Calculations on YMg₄Na₃ in P4/mmm, tetragonal with DFT-r2SCAN yield a minimum optical phonon frequency ω_min at the Γ point (imaginary modes negative) of 42.85 cm⁻¹.

With DFT-PBEsol, we obtain for Al₂GaScO₆ in P3̄m1, trigonal a minimum optical phonon frequency ω_min at the Γ point (imaginary modes negative) of 114.0 cm⁻¹, an average high-frequency dielectric constant of 3.966, an isotropically averaged refractive index n(λ → ∞) of 1.992 and a double refraction (n_e − n_o) of -0.095.